Relaxed structures from a DFT study of interstitial O near the interface of Hf0.5Zr0.5O2/SiO2 on Si(001)

They can include metastable forms and reference structures, such as a clean host or a free molecule. Learned potentials proposed many of the starting structures, and made any amorphous part.

A periodic cell (H8Hf34O261Si244Zr32, charge -2), relaxed in HSE06:
579
Lattice="10.8885 10.8885 0 -10.8885 10.8885 0 1.0861 -0.355 38.0228" pbc="T T T"
O 3.049 8.262 0.009
O -8.068 13.629 0.036
O 2.884 13.623 0.196
Si -1.443 20.124 0.244
Si 1.56 1.755 0.322
O -2.548 8.125 0.257
Si -1.409 9.283 0.302
Si 4.077 14.728 0.3
O -2.573 18.97 0.313
Si 2.04 7.038 0.371
Si 1.633 12.608 0.43
Si -6.848 14.662 0.39
Si 2.045 17.946 0.358
Si -3.685 7.001 0.52
Si -6.76 9.423 0.457
Si 4.148 9.379 0.468
Si -3.698 17.815 0.464
Si -1.699 3.608 0.63
Si -3.295 12.619 0.641
Si 7.535 12.709 0.577
Si -1.673 14.436 0.658
Si 0.253 19.019 1.521
Si 0.273 8.138 1.552
Si 2.86 10.937 1.644
Si -8.088 10.971 1.598
Si 3.024 5.425 1.743
Si 8.488 10.895 1.696
Si -5.201 13.568 1.694
Si 5.698 13.66 1.686
Si 3.053 16.348 1.714
Si 0.115 2.762 1.837
Si -2.581 5.403 1.82
Si -5.241 8.215 1.784
Si 5.657 8.152 1.767
Si -2.352 10.875 1.828
Si -2.581 16.249 1.802
Si 0.138 13.625 1.886
Si -1.085 6.795 3.009
Si -9.36 9.528 2.976
Si 1.553 9.522 3.013
Si 7.048 9.557 3.044
Si -6.623 12.221 3.011
Si 4.296 12.258 3.002
Si -1.092 17.662 2.981
Si 1.557 4.141 3.087
Si -6.536 6.8 3.137
Si 4.345 6.775 3.141
Si -3.837 9.555 3.108
Si 1.592 15.04 3.075
Si -1.095 1.285 3.171
Si -3.949 4.107 3.178
Si -3.95 14.95 3.159
Si -1.05 12.172 3.258
Si -2.521 2.698 4.438
Si -2.462 8.146 4.407
Si -7.975 8.191 4.383
Si 2.929 8.174 4.4
Si -5.261 10.89 4.424
Si 5.652 10.897 4.394
Si -7.952 13.614 4.392
Si 2.953 13.624 4.394
Si 0.225 16.367 4.436
Si -2.463 19.04 4.363
Si 0.214 5.475 4.455
Si -10.627 10.826 4.483
Si 0.301 10.813 4.536
Si -2.52 13.583 4.461
Si -5.232 16.323 4.534
Si -5.236 5.465 4.55
Si -1.149 4.079 5.787
Si 4.262 4.066 5.814
Si -3.818 6.819 5.827
Si 1.577 6.832 5.79
Si -6.603 9.519 5.785
Si -1.131 9.485 5.821
Si 4.303 9.53 5.771
Si -9.279 12.243 5.79
Si -3.898 12.24 5.796
Si 6.999 12.241 5.784
Si 1.639 12.252 5.811
Si -1.137 14.973 5.783
Si 4.268 14.965 5.819
Si -3.817 17.706 5.793
Si 1.575 17.727 5.778
Si -1.141 20.375 5.792
Si 0.224 2.714 7.139
Si 2.921 5.46 7.144
Si 5.679 8.172 7.138
Si -2.514 10.875 7.128
Si 8.378 10.874 7.117
Si 0.23 13.607 7.142
Si 5.655 13.607 7.149
Si 2.918 16.357 7.141
Si -2.486 5.431 7.184
Si 0.222 8.142 7.185
Si -5.219 8.174 7.156
Si -7.933 10.894 7.171
Si 2.978 10.895 7.178
Si -5.241 13.607 7.154
Si -2.482 16.33 7.168
Si 0.217 19.04 7.167
Si -1.162 1.349 8.483
Si -3.878 4.068 8.515
Si 1.571 4.102 8.497
Si -6.586 6.796 8.505
Si 4.308 6.799 8.495
Si -9.311 9.518 8.508
Si -3.852 9.536 8.514
Si 1.587 9.52 8.51
Si 7.04 9.534 8.504
Si -1.16 12.242 8.484
Si -6.567 12.256 8.533
Si 4.334 12.259 8.538
Si -3.876 14.964 8.504
Si 1.573 14.997 8.499
Si -1.134 17.689 8.542
Si -1.134 6.793 8.552
Si 2.963 2.775 9.848
Si 0.181 10.86 9.836
Si 11.066 10.858 9.838
Si 2.966 13.666 9.846
Si -5.232 5.433 9.874
Si 0.222 5.428 9.897
Si 5.659 5.437 9.868
Si -7.928 8.172 9.868
Si -2.512 8.166 9.89
Si 2.967 8.171 9.867
Si 8.378 8.169 9.886
Si -5.186 10.903 9.88
Si 5.712 10.9 9.879
Si -2.529 13.589 9.862
Si 8.361 13.582 9.867
Si 0.219 16.323 9.893
Si 1.571 1.369 11.082
Si 1.572 12.261 11.081
Si -1.192 4.073 11.207
Si -3.893 6.806 11.229
Si 1.599 6.811 11.225
Si 6.997 6.808 11.227
Si -6.524 9.525 11.207
Si 4.368 9.526 11.207
Si -1.194 14.966 11.205
Si 1.595 17.701 11.227
Si 4.327 4.098 11.279
Si -1.171 9.53 11.272
Si 9.715 9.53 11.274
Si -3.852 12.241 11.294
Si 7.039 12.236 11.3
Si 4.325 14.984 11.285
Si 0.185 2.644 12.444
Si -7.912 10.965 12.411
Si 2.979 10.967 12.409
Si 0.183 13.536 12.442
Si -2.542 5.453 12.582
Si 2.977 5.51 12.616
Si -5.198 8.173 12.642
Si 0.232 8.165 12.583
Si 5.692 8.173 12.642
Si -2.544 16.343 12.582
Si 2.975 16.399 12.617
Si 0.229 19.053 12.586
Si -2.547 10.843 12.704
Si 8.343 10.841 12.709
Si -5.201 13.612 12.668
Si 5.688 13.61 12.669
Si 1.542 4.036 13.714
Si 1.539 14.926 13.715
Si -9.212 9.597 13.753
Si 1.677 9.599 13.75
Si -1.149 6.809 13.932
Si -6.601 12.197 13.936
Si -1.096 12.205 13.936
Si 4.286 12.198 13.938
Si 9.795 12.203 13.938
Si -1.152 17.698 13.934
Si -3.871 15.007 14.038
Si 7.02 15.006 14.036
Si -6.627 6.919 14.06
Si 4.262 6.919 14.06
Si -3.874 9.471 14.156
Si 7.014 9.471 14.158
Si 2.632 2.515 15.078
Si 0.054 5.174 15.069
Si 2.63 13.405 15.079
Si 0.051 16.063 15.072
Si 0.571 0.178 15.172
Si -2.156 2.96 15.197
Si -7.6 8.776 15.23
Si 3.289 8.777 15.227
Si -5.778 10.398 15.236
Si 5.11 10.398 15.237
Si 0.57 11.067 15.169
Si -2.159 13.849 15.2
Si -5.026 5.764 15.327
Si 5.86 5.765 15.332
Si -2.634 7.84 15.472
Si 8.252 7.84 15.473
O 1.573 1.389 15.601
O 1.571 12.279 15.6
O -1.04 4.078 15.663
O -1.042 14.966 15.665
O -3.813 6.76 15.771
O 7.074 6.759 15.775
H 0.839 5.799 16.155
H 0.836 16.688 16.157
O 3.05 3.32 16.422
O 3.047 14.212 16.422
O -2.709 13.085 16.533
O 8.182 13.085 16.529
O 0.335 10.251 16.571
H -5.496 10.825 16.636
H 5.391 10.824 16.637
O 0.334 21.14 16.574
O 5.122 5.413 16.738
O 2.513 8.668 16.697
O 5.127 16.297 16.733
O 2.512 19.554 16.699
O -1.958 8.102 16.95
O -1.961 18.993 16.951
Si 1.308 9.376 17.551
Si 1.306 20.261 17.553
O 6.481 14.446 17.899
O -4.404 14.457 17.899
Si 2.586 3.386 17.972
O -0.838 5.934 17.996
Si -3.023 13.623 18.03
Si 7.867 13.62 18.026
Si 2.586 14.28 17.974
O -0.844 16.825 17.996
O 1.071 4 18.085
Si 5.318 4.657 18.146
O 1.072 14.893 18.09
Si 5.321 15.543 18.143
Si -1.083 7.523 18.204
O 0.358 8.256 18.221
Si -1.089 18.413 18.206
O 0.354 19.143 18.222
O -1.66 3.501 18.494
O -1.659 14.389 18.497
O 3.829 4.208 18.637
O -8.238 12.797 18.59
O 2.655 12.803 18.592
O 3.831 15.103 18.636
Si -0.382 4.516 18.659
O -8.908 10.273 18.71
O 1.983 10.277 18.707
Si -0.384 15.409 18.661
O -3.434 12.421 18.997
O 7.464 12.413 18.99
O -4.941 5.577 19.31
O 5.933 5.578 19.32
O -1.857 7.776 19.627
Si -8.824 11.656 19.559
Si 2.066 11.661 19.559
O -1.866 18.669 19.627
O 0.556 1.254 19.925
O 0.558 12.148 19.921
O -4.241 10.11 19.998
O 6.643 10.111 20.001
O -0.166 4.759 20.227
O -0.171 15.656 20.228
Si -3.368 11.463 20.288
Si 7.522 11.461 20.285
O -1.773 11.17 20.464
O 9.115 11.165 20.472
Si -4.504 5.227 20.837
Si -4.513 16.118 20.846
O -7.954 11.498 20.897
O 2.935 11.501 20.898
Si -0.511 1.043 21.097
O -3.06 4.575 21.104
Si -0.511 11.936 21.09
O -3.067 15.468 21.106
Si -1.673 8.026 21.228
Si -1.688 18.919 21.229
Hf -4.892 8.831 21.339
Hf 5.989 8.839 21.347
O -4.51 6.707 21.511
O 6.369 6.712 21.517
O -5.607 15.088 21.486
O 5.281 15.089 21.467
O -0.487 8.971 21.585
O -0.503 19.866 21.585
O 3.26 5.781 21.729
O -3.821 12.124 21.675
O 7.066 12.133 21.667
O 3.256 16.68 21.701
O -0.856 2.438 21.912
Zr -1.16 4.496 21.856
O -6.746 8.263 21.876
O 4.143 8.261 21.923
O -0.854 13.331 21.909
Zr -1.168 15.392 21.858
O -3.012 8.61 22.038
O 7.864 8.621 22.042
O -1.554 6.62 22.078
O -1.571 17.515 22.077
O 2.862 3.169 22.211
O 1.558 7.707 22.206
O 2.861 14.067 22.2
Si 3.891 15.291 22.233
O 1.551 18.603 22.181
Si 3.893 4.39 22.259
O 0.125 0.303 22.389
Si 3.025 7.209 22.432
O 0.12 11.19 22.38
Si 3.022 18.112 22.399
O -5.46 10.282 22.624
O 5.395 10.313 22.609
Hf -7.754 11.961 22.823
Hf 3.15 11.96 22.822
O 0.399 4.808 23.196
Zr 0.692 9.249 23.165
O 0.4 15.719 23.181
Zr 0.689 20.134 23.154
O -8.31 9.981 23.288
O 2.578 9.993 23.308
Zr -3.29 6.685 23.365
Zr -3.299 17.574 23.376
Hf -4.298 11.766 23.58
Hf 6.576 11.787 23.567
O -5.992 12.844 23.591
O 4.894 12.874 23.603
O 1.584 1.853 23.768
O -4.418 5.064 23.832
O 1.589 12.74 23.752
O 3.843 4.61 23.913
O 3.84 15.528 23.884
O -4.424 15.96 23.856
Hf -0.452 1.584 24.006
O -2.029 4.919 23.963
Hf -0.452 12.464 23.992
O -2.474 12.887 24.027
O 8.408 12.913 24.029
O -2.03 15.804 23.958
O 3.357 7.225 24.096
O -5.005 7.66 24.065
O 5.879 7.662 24.075
O 3.354 18.141 24.069
Zr -6.459 9.244 24.171
Zr 4.437 9.234 24.17
Hf 1.844 14.75 24.218
Hf 1.842 3.855 24.255
O 0.596 7.851 24.72
O 0.585 18.743 24.708
Zr -0.455 6.058 24.794
O -2.145 7.493 24.817
O -0.26 10.656 24.786
O 10.618 10.668 24.799
Zr -0.466 16.937 24.806
O -2.149 18.373 24.829
O 6.25 10.201 24.914
Hf 5.042 5.962 25.048
O -4.676 10.201 24.957
Hf 5.044 16.855 25.011
O -7.217 11.253 25.064
O 3.721 11.254 25.079
Zr -3.39 14.536 25.055
Zr 7.505 14.553 25.052
O 0.121 3.092 25.332
O 0.115 14 25.294
O 1.391 5.507 25.512
O 1.394 16.403 25.503
O -4.319 12.615 25.552
O 6.574 12.614 25.561
Zr -6.353 13.116 25.743
Zr 4.539 13.13 25.774
O 2.707 13.932 25.939
O 5.586 14.951 25.94
O 2.706 3.046 25.984
O -5.303 14.942 25.963
Hf 2.16 7.332 26.098
O -7.183 8.814 26.076
O 3.692 8.802 26.063
Hf 2.156 18.244 26.064
O -4.165 6.283 26.327
O 6.705 6.327 26.347
O 3.775 16.972 26.543
O 3.772 6.058 26.59
O -2.281 9.803 26.578
O 8.612 9.781 26.599
O -1.101 6.02 26.653
O -1.104 16.926 26.672
Hf -2.584 7.622 26.83
Hf 8.304 7.618 26.849
Hf -0.373 10.484 26.841
Zr -4.101 10.653 26.849
Zr 6.817 10.681 26.798
O 1.455 0.81 26.923
O -2.901 3.778 26.947
O 1.258 9.145 26.919
Zr 3.005 10.504 26.943
Hf 10.527 10.468 26.851
O 1.456 11.702 26.878
O -2.873 14.699 26.912
O 1.264 20.039 26.918
Zr -7.876 10.511 26.967
O -0.948 1.497 27.134
O -0.94 12.406 27.106
Hf 0.923 13.64 27.217
Hf 0.947 2.749 27.272
O -6.198 11.79 27.327
O 4.701 11.799 27.372
O -4.334 8.769 27.588
O 6.451 8.862 27.58
Zr -4.393 4.95 27.919
Zr -4.379 15.861 27.945
O 1.925 6.898 28.135
O -0.926 7.947 28.085
O 1.946 17.829 28.105
O -0.918 18.839 28.106
O -3.589 12.073 28.192
O 7.264 12.065 28.226
O -0.504 3.955 28.264
O -0.495 14.857 28.264
Hf 8.865 13.432 28.447
O 4.913 14.557 28.444
O 2.24 14.704 28.376
O 2.244 3.775 28.48
Hf -2.017 13.451 28.461
O -5.987 14.669 28.511
Zr 3.36 16.394 28.543
Zr 3.402 5.459 28.61
O -2.879 6.219 28.581
O -2.887 17.167 28.591
Hf -0.947 5.9 28.824
O -5.668 6.404 28.886
O 5.222 6.461 28.921
O 2.748 9.773 28.9
O -0.278 10.356 28.912
O 10.608 10.364 28.924
Hf -0.97 16.772 28.863
Zr 0.829 8.542 29.035
O -8.182 9.782 28.958
Zr 0.811 19.426 29.056
Zr -5.234 12.844 29.261
Zr 5.594 12.8 29.259
Hf -5.087 8.335 29.437
Hf 5.765 8.409 29.435
O 0.926 12.79 29.386
O -3.549 14.491 29.377
O 0.941 1.891 29.464
O -5.509 10.404 29.529
O 7.28 14.393 29.458
O 5.375 10.537 29.698
O 3.723 12.443 29.945
O -7.125 12.416 29.986
O 0.165 6.984 30.189
O 0.199 17.82 30.171
O 7.455 8.488 30.301
O -1.642 12.759 30.321
O 9.253 12.812 30.329
Hf 2.348 13.895 30.27
Hf 2.38 2.939 30.396
O -3.484 8.302 30.449
O 2.955 16.003 30.433
O 3.017 5.009 30.523
Hf -7.235 10.404 30.547
Hf 3.562 10.413 30.562
Zr -0.021 11.421 30.621
Zr 10.873 11.396 30.649
O -1.388 4.741 30.769
O -1.392 15.578 30.839
O -6.447 8.502 30.939
O 4.339 8.531 30.888
O 0.934 9.41 30.932
O 0.836 20.268 30.973
O -4.748 13.031 31.083
O 5.817 13.475 31.312
Zr -3.123 14.051 31.522
Zr 7.889 14.175 31.468
O 1.941 0.912 31.71
O 0.98 3.771 31.712
O 1.955 11.816 31.674
O 1.04 14.637 31.656
Si 7.696 8.477 31.898
Si -0.378 4.593 32.008
Si -3.181 8.492 32.019
Si -0.344 15.399 32.041
O -3.801 4.993 32.183
Hf 0.255 7.961 32.223
O 3.481 14.306 32.181
O -3.925 15.753 32.236
O -1.763 18.742 32.171
Hf 0.219 18.756 32.223
O 2.354 7.302 32.295
O -1.73 7.921 32.293
O -0.983 10.932 32.307
O 9.862 11.022 32.349
O 2.391 18.146 32.312
O -3.432 10.026 32.435
O 3.391 3.434 32.516
Zr 2.433 5.274 32.544
O 6.4 7.617 32.475
O 7.45 9.965 32.465
Zr 2.474 16.116 32.527
Si 4.823 13.541 32.606
O 0.263 5.9 32.685
O -7.652 9.889 32.69
O 3.216 9.904 32.722
O 7.78 12.605 32.653
O 0.337 16.725 32.673
O -4.386 7.661 32.817
O -2.919 12.639 32.89
Hf -6.825 7.986 32.993
Hf 4.045 8.006 32.974
Si 8.4 11.167 33.004
O 4.274 12.054 32.964
O 4.749 16.895 33.018
O -1.252 3.692 33.094
O 4.682 6.042 33.054
Si 6.345 6.045 33.115
Si -2.404 11.136 33.052
Si -8.287 11.309 33.145
Si 2.762 11.421 33.054
Si -4.505 6.019 33.174
O -0.982 14.489 33.226
O -6.895 12.077 33.488
Si 3.913 2.762 33.887
O 5.483 14.206 33.947
O 0.295 8.761 34.041
O 0.205 19.518 34.028
O 1.581 0.587 34.378
O 1.984 11.685 34.409
O -5.622 14.302 34.414
O 2.347 5.38 34.484
O 7.169 6.353 34.457
O 2.494 16.212 34.47
O -3.732 5.956 34.609
O 8.309 11.052 34.634
O -2.404 10.836 34.664
Si -1.179 3.488 34.755
O 3.39 7.758 34.862
Si -0.65 14.371 34.858
O 3.461 18.613 34.877
O 2.795 2.794 35.074
O 0.164 2.676 35.171
O 8.403 13.6 35.249
O 0.929 13.946 35.151
O -3.243 15.098 35.294
Si 1.55 1.841 35.432
O -1.329 4.971 35.354
O -1.631 7.533 35.378
O -1.009 15.813 35.447
O -1.622 18.15 35.401
Si 2.444 6.604 35.523
Si -0.142 8.22 35.485
Si 2.061 12.856 35.541
O -1.416 13.099 35.458
O 3.571 13.431 35.454
Si 5.165 13.672 35.469
Si -2.505 16.669 35.508
Si 2.507 17.442 35.513
Si -0.215 18.907 35.466
Si -2.439 6.15 35.575
Si 7.738 12.172 35.635
O 6.114 12.351 35.629
Si -4.52 14.245 35.608
Si -2.592 12.04 35.72
O -4.077 12.687 35.727
O 0.949 7.107 35.907
O 1.026 17.948 35.881
O -0.107 9.295 36.739
O 5.531 14.65 36.729
O -0.179 20.062 36.674
O 1.777 1.257 36.937
O 2.919 5.979 36.953
O 1.945 12.139 36.999
O -5.212 14.776 36.977
O 2.987 16.837 36.953
O -3.043 6.07 37.083
O 8.206 11.787 37.121
O -3.058 16.876 37.07
O -2.405 11.494 37.228
H -0.152 3.688 37.319
H -5.003 9.63 37.279
H 5.881 9.604 37.285
H -0.081 14.485 37.358
O -6.741 7.923 38.015
